Simulation summary

* Ti3CN2 in No. 164: SevenNet-0 (machine-learned potential) bulk elastic modulus 293 GPa
* SnCdSiGeO7 in No. 1: MACE-MPA-0 (machine-learned potential) bulk elastic modulus 134 GPa
* MoNbN2 in No. 187: PET-MAD-S 1.6 (machine-learned potential) bulk elastic modulus 265 GPa
* AgLiBaGeSe4 in No. 82: DFT (PBEsol) bulk elastic modulus 39 GPa